Relaxed structures from a DFT study of interstitial Ni at the Si core of the Frank partial of vacancy type in SiC (P63mc)

They can include metastable forms and reference structures, such as a clean host or a free molecule. Learned potentials proposed many of the starting structures, and made any amorphous part.

The defect in the dipole's cell (C360NiSi360), relaxed in r2SCAN:
721
Lattice="15.9459 -19.0004 0.0069 16.0182 19.0004 0.1043 0 0 12.3107" pbc="T T T"
C 15.935 -9.069 0.031
Si 19.472 -8.435 0.05
C 21.251 -8.999 0.053
Si 24.796 -8.051 0.065
C 14.197 -6.483 0.051
C 19.482 -6.546 0.073
Si 15.984 -5.927 0.069
Si 21.237 -5.867 0.076
C 16.033 -4.057 0.107
C 21.257 -3.999 0.097
C 10.71 -3.704 0.068
Si 17.797 -3.437 0.112
Si 12.55 -3.334 0.105
C 8.987 2.86 0.121
Si 21.246 3.998 0.145
C 10.687 5.597 0.117
Si 7.113 5.74 0.067
C 16.011 5.925 0.124
C 21.273 5.858 0.105
Si 12.456 6.365 0.12
Si 17.77 6.569 0.116
C 7.123 7.647 0.065
C 12.466 8.242 0.097
C 17.769 8.46 0.091
Si 10.657 8.668 0.087
Si 15.992 9.07 0.091
C 10.66 10.548 0.064
C 17.877 -1.564 0.152
C 12.693 -1.51 0.188
Si 10.982 -0.871 0.237
Si 16.136 -0.935 0.163
Si 21.366 -0.911 0.155
C 16.129 0.929 0.195
Si 14.392 1.548 0.209
Si 19.543 1.552 0.224
C 14.295 3.406 0.164
C 19.492 3.423 0.156
Si 10.733 3.739 0.155
Si 16.033 4.053 0.154
C 11.044 0.916 0.296
C 21.282 0.919 0.306
Si 9.223 1.021 0.4
Si 6.351 0.232 1.223
C 4.488 -0.357 1.344
C 25.24 0.496 1.331
C 7.998 -3.313 1.406
C 2.626 -2.902 1.443
Si 4.455 -2.305 1.417
Si 0.778 0.322 1.425
C 16.775 -16.752 1.468
C 18.613 -14.2 1.519
C 13.231 -14.017 1.498
Si 15.03 -13.477 1.512
Si 20.402 -13.52 1.548
C 15.041 -11.56 1.542
C 9.727 -11.082 1.516
Si 13.285 -10.812 1.535
C 7.943 -8.378 1.5
Si 11.514 -8.138 1.538
C 6.164 -5.67 1.476
Si 7.969 -5.218 1.461
C 29.142 -3.001 1.545
C 30.879 -0.311 1.538
Si 27.183 0.626 1.456
C 6.345 2.284 1.479
C 27.349 2.591 1.538
Si 2.657 2.877 1.468
C 20.398 -11.59 1.575
Si 18.606 -10.995 1.562
C 18.597 -9.095 1.582
C 13.266 -8.921 1.555
C 23.921 -8.76 1.6
Si 16.83 -8.454 1.578
Si 22.117 -8.31 1.597
C 16.845 -6.565 1.605
C 22.118 -6.439 1.612
C 11.52 -6.258 1.557
Si 18.611 -5.936 1.615
Si 13.341 -5.827 1.592
Si 23.866 -5.715 1.603
C 18.649 -4.063 1.644
C 13.4 -3.979 1.64
C 23.848 -3.887 1.602
Si 20.399 -3.404 1.644
Si 9.817 -3.009 1.61
Si 25.518 -2.998 1.59
Si 24.236 -1.091 1.551
Si 29.182 3.049 1.572
Si 8.035 3.303 1.633
Si 23.873 3.816 1.569
C 8.025 5.212 1.619
C 23.929 5.661 1.584
Si 25.749 6.024 1.597
Si 9.774 6.088 1.648
Si 20.413 6.512 1.642
C 9.794 7.97 1.629
Si 7.978 8.363 1.605
C 15.125 8.413 1.635
C 20.417 8.394 1.621
Si 23.991 8.734 1.607
Si 13.33 8.926 1.631
Si 18.655 9.076 1.625
C 13.322 10.822 1.607
C 18.642 10.975 1.606
Si 11.512 11.271 1.598
Si 22.201 11.421 1.601
Si 16.858 11.627 1.604
C 11.498 13.18 1.587
C 16.841 13.549 1.582
Si 13.231 14.034 1.568
Si 18.638 14.173 1.575
Si 14.979 16.745 1.555
Si 15.185 -3.416 1.651
C 15.281 -1.553 1.7
C 20.493 -1.543 1.685
Si 13.553 -0.916 1.726
Si 18.734 -0.936 1.695
Si 16.961 1.561 1.733
C 11.68 3.317 1.707
C 16.897 3.437 1.697
C 22.089 3.37 1.688
Si 13.411 3.984 1.698
Si 18.641 4.056 1.691
C 13.372 5.834 1.664
C 18.641 5.931 1.658
Si 15.126 6.529 1.659
C 9.95 -1.179 1.806
C 13.57 0.925 1.758
C 18.699 0.928 1.753
Si 11.83 1.503 1.809
Si 22.163 1.525 1.885
C 8.764 -0.069 2.046
C 7.28 -0.557 2.61
Si 24.457 1.303 2.818
Si 7.179 -2.507 2.9
Si 3.56 0.305 2.916
C 14.04 -16.668 3.002
Si 15.867 -16.087 3.012
C 15.912 -14.162 3.046
Si 12.38 -13.28 3.043
Si 8.846 -7.841 3.039
C 8.832 -5.943 3.018
Si 5.311 -4.944 3.007
C 5.344 -3.001 2.967
C 1.712 -0.326 2.952
C 28.046 0.016 3.027
C 3.581 2.237 2.999
Si 5.399 2.906 3.026
Si 17.71 -13.552 3.062
C 17.716 -11.633 3.094
C 12.382 -11.369 3.07
Si 15.942 -10.963 3.087
Si 21.262 -10.889 3.122
Si 10.635 -10.556 3.059
C 15.935 -9.068 3.109
C 21.251 -8.999 3.131
C 10.599 -8.667 3.071
Si 14.178 -8.359 3.101
Si 19.472 -8.435 3.128
Si 24.79 -8.066 3.143
C 14.197 -6.483 3.129
C 24.786 -6.202 3.142
Si 15.983 -5.927 3.147
Si 10.661 -5.566 3.095
Si 26.505 -5.352 3.139
C 10.71 -3.704 3.146
C 26.471 -3.48 3.137
Si 22.99 -3.316 3.138
Si 28.208 -2.619 3.108
C 23.148 -1.42 3.111
Si 29.934 0.377 3.068
C 24.692 3.115 3.088
Si 26.536 3.362 3.106
C 5.378 4.869 3.08
C 26.596 5.275 3.133
Si 7.113 5.74 3.145
Si 23.072 6.339 3.137
C 7.123 7.647 3.143
C 23.075 8.213 3.145
C 10.66 10.546 3.145
C 21.303 10.851 3.143
C 15.977 10.97 3.147
Si 14.178 11.529 3.143
Si 19.537 11.587 3.141
C 14.152 13.466 3.124
C 19.527 13.507 3.119
Si 15.93 14.177 3.118
C 15.906 16.108 3.096
Si 17.727 16.749 3.084
C 19.482 -6.547 3.151
Si 21.236 -5.868 3.154
C 16.033 -4.057 3.184
C 21.255 -4 3.174
Si 17.797 -3.437 3.19
Si 12.55 -3.334 3.183
C 17.876 -1.564 3.23
Ni 26.574 -1.311 3.155
Si 16.136 -0.935 3.241
Si 21.355 -0.911 3.231
C 8.987 2.86 3.198
C 14.295 3.406 3.242
C 19.492 3.423 3.235
Si 10.733 3.739 3.233
Si 21.247 3.996 3.224
Si 16.033 4.053 3.232
C 10.687 5.597 3.195
C 16.011 5.925 3.202
C 21.274 5.857 3.184
Si 12.457 6.364 3.198
Si 17.77 6.568 3.193
C 12.467 8.241 3.176
C 17.77 8.46 3.169
Si 10.658 8.666 3.166
Si 21.32 8.961 3.155
Si 15.993 9.069 3.169
C 12.694 -1.51 3.266
Si 10.982 -0.871 3.315
C 16.128 0.929 3.273
Si 14.391 1.548 3.287
Si 19.539 1.553 3.303
C 11.044 0.917 3.374
C 21.275 0.919 3.384
Si 9.223 1.021 3.477
Si 6.351 0.232 4.3
C 4.488 -0.357 4.421
C 25.245 0.473 4.398
C 16.775 -16.751 4.544
Si 7.969 -5.218 4.539
C 7.998 -3.313 4.484
C 2.626 -2.902 4.521
Si 4.455 -2.305 4.495
Si 0.777 0.322 4.499
Si 2.657 2.877 4.546
C 18.613 -14.2 4.597
C 13.231 -14.018 4.577
Si 15.03 -13.478 4.589
Si 20.402 -13.52 4.626
C 15.041 -11.56 4.62
C 9.727 -11.083 4.595
Si 18.606 -10.995 4.64
Si 13.285 -10.812 4.614
C 13.266 -8.921 4.633
C 7.943 -8.378 4.578
Si 11.514 -8.139 4.616
C 11.52 -6.258 4.634
C 6.164 -5.67 4.553
Si 24.224 -1.105 4.61
C 30.878 -0.31 4.609
Si 27.201 0.63 4.575
C 6.345 2.284 4.557
Si 14.98 16.744 4.632
C 20.398 -11.59 4.653
C 18.597 -9.095 4.66
C 23.92 -8.761 4.683
Si 16.829 -8.454 4.656
Si 22.116 -8.311 4.676
C 16.845 -6.565 4.683
C 22.116 -6.441 4.691
Si 18.611 -5.936 4.693
Si 13.341 -5.827 4.67
Si 23.863 -5.719 4.682
C 18.648 -4.063 4.722
C 13.4 -3.979 4.717
C 23.841 -3.893 4.678
Si 15.185 -3.416 4.729
Si 20.398 -3.404 4.722
Si 9.817 -3.009 4.688
Si 25.506 -3.003 4.686
C 29.146 -3.008 4.672
C 27.349 2.588 4.657
Si 29.184 3.049 4.651
Si 8.035 3.303 4.711
Si 23.874 3.812 4.652
C 8.025 5.212 4.697
C 23.929 5.658 4.665
C 13.372 5.834 4.742
C 18.64 5.931 4.736
Si 25.749 6.022 4.679
Si 9.774 6.088 4.726
Si 15.126 6.528 4.737
Si 20.413 6.512 4.721
C 9.794 7.97 4.708
Si 7.978 8.363 4.686
C 15.125 8.413 4.713
C 20.417 8.394 4.699
Si 23.991 8.733 4.685
Si 13.33 8.925 4.711
Si 18.655 9.076 4.703
C 13.323 10.822 4.689
C 18.642 10.975 4.684
Si 11.512 11.27 4.687
Si 22.201 11.421 4.679
Si 16.858 11.626 4.683
C 11.5 13.178 4.675
C 16.841 13.549 4.662
Si 13.232 14.032 4.676
Si 18.638 14.173 4.654
C 15.28 -1.553 4.778
C 20.492 -1.543 4.764
Si 13.552 -0.916 4.803
Si 18.733 -0.936 4.774
C 13.57 0.925 4.836
C 18.697 0.928 4.831
Si 16.96 1.561 4.811
C 11.68 3.317 4.785
C 16.896 3.437 4.775
C 22.091 3.364 4.767
Si 13.411 3.984 4.776
Si 18.641 4.056 4.769
C 9.95 -1.179 4.883
Si 11.83 1.503 4.887
Si 22.165 1.519 4.962
C 8.764 -0.069 5.124
C 7.28 -0.557 5.688
Si 24.472 1.281 5.908
C 5.344 -3.001 6.045
Si 7.179 -2.507 5.977
C 1.712 -0.325 6.029
Si 3.56 0.306 5.993
C 14.036 -16.683 6.079
Si 15.868 -16.094 6.089
C 15.91 -14.167 6.124
Si 17.709 -13.554 6.14
Si 12.378 -13.283 6.122
C 12.381 -11.371 6.148
Si 10.634 -10.557 6.138
C 10.6 -8.667 6.148
Si 8.846 -7.841 6.117
C 8.833 -5.943 6.096
Si 5.312 -4.944 6.085
C 28.066 -0.248 6.111
Si 29.957 0.361 6.147
C 3.581 2.237 6.076
Si 5.399 2.906 6.104
C 17.715 -11.635 6.171
Si 15.941 -10.964 6.165
Si 21.261 -10.889 6.201
C 15.935 -9.069 6.187
C 21.25 -9 6.209
Si 14.178 -8.36 6.179
Si 19.472 -8.435 6.206
Si 24.796 -8.052 6.22
C 14.197 -6.483 6.207
C 19.481 -6.547 6.229
C 24.799 -6.18 6.218
Si 15.983 -5.927 6.225
Si 21.235 -5.868 6.233
Si 10.662 -5.566 6.173
Si 26.524 -5.289 6.216
C 10.71 -3.704 6.223
C 26.498 -3.358 6.212
Si 22.99 -3.319 6.217
Si 28.157 -2.34 6.164
C 23.158 -1.422 6.19
C 24.694 3.102 6.169
Si 26.536 3.359 6.196
C 5.378 4.869 6.158
C 26.594 5.273 6.218
Si 7.113 5.74 6.223
Si 23.071 6.339 6.216
C 7.123 7.647 6.222
C 23.074 8.213 6.223
C 17.769 8.46 6.247
Si 10.657 8.667 6.245
Si 21.319 8.961 6.233
Si 15.993 9.07 6.247
C 10.66 10.547 6.226
C 21.303 10.851 6.221
C 15.977 10.971 6.226
Si 14.178 11.531 6.228
Si 19.537 11.588 6.219
C 14.156 13.465 6.214
C 19.528 13.508 6.197
Si 15.931 14.18 6.199
C 15.906 16.112 6.176
Si 17.727 16.75 6.163
C 16.033 -4.057 6.262
C 21.253 -4 6.253
Si 17.797 -3.437 6.268
Si 12.55 -3.334 6.261
C 17.876 -1.564 6.309
C 12.694 -1.51 6.344
Si 16.136 -0.935 6.319
Si 21.359 -0.912 6.309
C 8.987 2.86 6.276
C 14.295 3.406 6.32
C 19.492 3.422 6.312
Si 10.733 3.739 6.311
Si 21.247 3.995 6.302
Si 16.033 4.053 6.31
C 10.687 5.597 6.273
C 16.01 5.925 6.28
C 21.274 5.856 6.261
Si 12.456 6.365 6.276
Si 17.77 6.569 6.271
C 12.466 8.242 6.254
Si 10.982 -0.871 6.393
C 16.128 0.929 6.351
Si 14.391 1.548 6.365
Si 19.54 1.552 6.379
C 11.044 0.917 6.451
C 21.276 0.917 6.46
Si 9.223 1.021 6.555
Si 6.351 0.232 7.378
C 4.488 -0.356 7.499
C 25.261 0.463 7.492
C 16.777 -16.751 7.623
C 6.164 -5.67 7.631
Si 7.97 -5.218 7.617
C 7.998 -3.313 7.561
C 2.627 -2.901 7.6
Si 4.455 -2.304 7.573
Si 0.784 0.325 7.579
Si 27.189 0.539 7.631
C 6.345 2.284 7.634
Si 2.659 2.878 7.623
C 18.613 -14.2 7.675
C 13.229 -14.029 7.654
Si 15.028 -13.483 7.667
Si 20.402 -13.52 7.703
C 15.039 -11.564 7.698
C 20.398 -11.59 7.73
C 9.726 -11.084 7.674
Si 18.605 -10.996 7.718
Si 13.284 -10.814 7.692
C 18.597 -9.096 7.738
C 13.265 -8.922 7.71
Si 16.829 -8.454 7.734
C 7.944 -8.378 7.656
Si 11.514 -8.138 7.694
C 11.521 -6.258 7.712
Si 13.341 -5.827 7.748
Si 25.501 -2.984 7.75
C 29.108 -2.936 7.718
Si 24.236 -1.104 7.693
C 30.89 -0.304 7.691
C 27.36 2.534 7.716
Si 29.183 3.034 7.728
Si 23.873 3.809 7.729
C 23.929 5.656 7.742
C 11.497 13.201 7.749
C 16.842 13.552 7.74
Si 13.218 14.079 7.738
Si 18.638 14.174 7.732
Si 14.97 16.755 7.709
C 23.922 -8.754 7.758
Si 22.117 -8.31 7.753
C 16.845 -6.565 7.761
C 22.118 -6.441 7.768
Si 18.611 -5.936 7.771
Si 23.866 -5.716 7.758
C 18.649 -4.063 7.8
C 13.4 -3.979 7.795
C 23.846 -3.895 7.755
Si 15.185 -3.416 7.807
Si 20.399 -3.404 7.801
Si 9.817 -3.009 7.766
C 20.495 -1.543 7.842
Si 8.035 3.303 7.789
C 22.09 3.364 7.844
Si 18.641 4.055 7.847
C 8.025 5.212 7.775
C 13.371 5.834 7.82
C 18.64 5.931 7.814
Si 25.749 6.02 7.758
Si 9.774 6.088 7.804
Si 15.125 6.53 7.815
Si 20.412 6.512 7.798
C 9.793 7.971 7.786
Si 7.979 8.367 7.763
C 15.123 8.415 7.791
C 20.416 8.394 7.776
Si 23.991 8.734 7.763
Si 13.327 8.929 7.789
Si 18.654 9.077 7.781
C 13.318 10.827 7.767
C 18.641 10.976 7.762
Si 11.51 11.285 7.76
Si 22.201 11.421 7.757
Si 16.858 11.629 7.76
C 15.281 -1.553 7.856
Si 13.553 -0.916 7.881
Si 18.735 -0.937 7.852
C 13.57 0.925 7.914
C 18.699 0.928 7.909
Si 16.961 1.561 7.889
C 11.68 3.317 7.862
C 16.896 3.436 7.852
Si 13.411 3.984 7.854
C 9.95 -1.179 7.961
Si 11.83 1.503 7.965
Si 22.169 1.519 8.035
C 8.764 -0.069 8.202
C 7.28 -0.557 8.765
Si 24.48 1.281 8.979
C 5.345 -3.001 9.122
Si 7.179 -2.507 9.055
C 1.714 -0.324 9.108
Si 3.561 0.306 9.072
C 14.035 -16.687 9.158
Si 15.868 -16.095 9.168
C 15.909 -14.169 9.202
Si 17.708 -13.555 9.217
Si 12.378 -13.288 9.198
C 17.714 -11.635 9.249
C 12.38 -11.374 9.225
Si 15.94 -10.965 9.243
Si 10.635 -10.556 9.214
C 10.6 -8.666 9.225
Si 8.846 -7.841 9.194
C 8.833 -5.942 9.173
Si 5.312 -4.944 9.162
C 28.056 -0.266 9.194
Si 29.957 0.358 9.227
C 3.581 2.237 9.154
Si 5.399 2.907 9.182
C 24.694 3.101 9.245
C 5.379 4.869 9.235
Si 17.725 16.751 9.239
Si 21.261 -10.888 9.278
C 15.935 -9.07 9.265
C 21.251 -8.999 9.286
Si 14.178 -8.36 9.256
Si 19.472 -8.435 9.283
Si 24.797 -8.048 9.298
C 14.197 -6.483 9.284
C 19.482 -6.547 9.307
C 24.8 -6.176 9.296
Si 15.983 -5.927 9.303
Si 21.237 -5.867 9.31
Si 10.662 -5.566 9.25
Si 26.522 -5.277 9.292
C 16.033 -4.057 9.34
C 21.257 -4 9.33
C 10.71 -3.704 9.301
Si 17.797 -3.437 9.346
Si 12.55 -3.334 9.338
Si 22.995 -3.318 9.294
C 26.495 -3.346 9.286
Si 28.159 -2.335 9.256
C 23.163 -1.422 9.268
Si 26.54 3.336 9.264
C 26.596 5.26 9.289
Si 7.113 5.741 9.3
C 21.273 5.857 9.338
Si 23.07 6.34 9.291
Si 17.769 6.57 9.349
C 7.123 7.649 9.299
C 12.465 8.243 9.331
C 23.073 8.214 9.299
C 17.767 8.462 9.324
Si 10.657 8.671 9.321
Si 21.319 8.962 9.31
Si 15.99 9.073 9.325
C 10.661 10.553 9.3
C 21.303 10.851 9.298
C 15.973 10.976 9.303
Si 14.174 11.544 9.299
Si 19.538 11.588 9.296
C 14.146 13.488 9.28
C 19.529 13.508 9.275
Si 15.928 14.186 9.274
C 15.9 16.116 9.251
C 17.878 -1.564 9.386
C 12.693 -1.51 9.422
Si 16.136 -0.935 9.397
Si 21.366 -0.912 9.386
C 16.129 0.929 9.429
Si 14.392 1.548 9.443
C 8.987 2.86 9.354
C 14.295 3.406 9.397
C 19.492 3.422 9.389
Si 10.733 3.739 9.389
Si 21.246 3.996 9.378
Si 16.033 4.053 9.387
C 10.687 5.597 9.351
C 16.01 5.926 9.357
Si 12.456 6.366 9.354
Si 10.982 -0.871 9.47
C 11.044 0.916 9.529
C 21.281 0.918 9.537
Si 19.543 1.552 9.456
Si 9.223 1.021 9.633
Si 6.351 0.232 10.456
C 7.998 -3.313 10.639
Si 4.455 -2.304 10.65
C 4.489 -0.356 10.577
C 25.257 0.468 10.572
C 16.777 -16.751 10.701
C 13.228 -14.029 10.732
Si 15.028 -13.483 10.745
C 9.726 -11.083 10.748
C 7.944 -8.377 10.733
C 6.164 -5.669 10.709
Si 7.969 -5.218 10.694
C 2.626 -2.901 10.675
Si 0.783 0.325 10.657
Si 27.184 0.538 10.711
C 6.345 2.284 10.712
Si 2.658 2.878 10.701
C 18.613 -14.2 10.752
Si 20.402 -13.52 10.781
C 15.039 -11.564 10.775
C 20.398 -11.59 10.808
Si 18.605 -10.996 10.795
Si 13.284 -10.813 10.768
C 18.597 -9.095 10.815
C 13.265 -8.922 10.787
C 23.923 -8.754 10.835
Si 16.83 -8.454 10.81
Si 22.117 -8.309 10.83
Si 11.514 -8.138 10.771
C 16.846 -6.565 10.838
C 22.119 -6.44 10.845
C 11.521 -6.258 10.79
Si 18.612 -5.936 10.848
Si 13.341 -5.827 10.825
Si 23.866 -5.715 10.836
C 23.848 -3.893 10.834
Si 9.817 -3.009 10.843
Si 25.502 -2.982 10.828
C 29.107 -2.935 10.806
Si 24.237 -1.102 10.774
C 30.888 -0.305 10.77
C 27.36 2.534 10.792
Si 29.182 3.033 10.807
Si 23.872 3.815 10.803
C 23.928 5.66 10.816
Si 25.748 6.023 10.829
Si 7.979 8.367 10.84
Si 23.991 8.734 10.839
C 13.318 10.827 10.839
C 18.641 10.976 10.839
Si 11.51 11.286 10.835
Si 22.201 11.421 10.834
Si 16.858 11.629 10.836
C 11.497 13.202 10.823
C 16.842 13.552 10.815
Si 13.217 14.08 10.815
Si 18.638 14.174 10.808
Si 14.969 16.755 10.788
C 18.65 -4.063 10.878
C 13.4 -3.979 10.873
Si 15.185 -3.416 10.884
Si 20.401 -3.404 10.877
C 15.28 -1.553 10.933
C 20.499 -1.543 10.92
Si 18.737 -0.937 10.929
Si 8.035 3.303 10.866
C 11.68 3.317 10.94
C 16.897 3.436 10.93
C 22.088 3.368 10.92
Si 13.411 3.984 10.931
Si 18.641 4.055 10.924
C 8.025 5.212 10.852
C 13.371 5.834 10.897
C 18.64 5.931 10.891
Si 9.774 6.088 10.88
Si 15.125 6.53 10.892
Si 20.412 6.513 10.875
C 9.793 7.971 10.862
C 15.123 8.416 10.868
C 20.416 8.395 10.853
Si 13.327 8.929 10.864
Si 18.654 9.077 10.858
C 9.95 -1.179 11.038
Si 13.552 -0.916 10.959
C 13.57 0.925 10.991
C 18.701 0.928 10.986
Si 11.83 1.503 11.043
Si 16.962 1.561 10.966
Si 22.168 1.524 11.114
C 8.764 -0.069 11.279
C 7.28 -0.557 11.843
Si 24.47 1.298 12.046
Si 7.179 -2.507 12.133
Si 3.56 0.306 12.15
C 14.034 -16.684 12.237
Si 15.867 -16.095 12.246
Si 5.312 -4.944 12.24
C 5.344 -3.001 12.2
C 1.712 -0.325 12.186
C 3.581 2.237 12.232
C 15.909 -14.168 12.28
Si 17.709 -13.554 12.295
Si 12.379 -13.281 12.274
C 17.715 -11.635 12.327
C 12.382 -11.37 12.303
Si 15.941 -10.964 12.32
Si 10.635 -10.556 12.291
C 10.6 -8.667 12.303
Si 14.178 -8.36 12.334
Si 8.846 -7.841 12.272
C 8.833 -5.943 12.251
Si 10.662 -5.566 12.328
Si 28.155 -2.337 12.349
C 23.168 -1.421 12.35
C 28.055 -0.254 12.279
Si 29.953 0.359 12.307
Si 5.399 2.906 12.26
C 24.693 3.114 12.316
Si 26.535 3.365 12.33
C 5.379 4.869 12.313
C 14.155 13.466 12.345
Si 15.931 14.181 12.349
C 15.905 16.112 12.327
Si 17.726 16.75 12.315
Si 21.261 -10.888 12.355
C 24.799 -6.178 12.374
Si 26.524 -5.288 12.369
C 26.498 -3.355 12.362
Si 22.995 -3.316 12.372
C 26.594 5.278 12.359
Si 23.071 6.341 12.368
C 23.074 8.214 12.377
Si 21.319 8.962 12.388
C 21.303 10.851 12.376
C 15.977 10.971 12.379
Si 14.178 11.532 12.37
Si 19.537 11.588 12.374
C 19.528 13.508 12.352
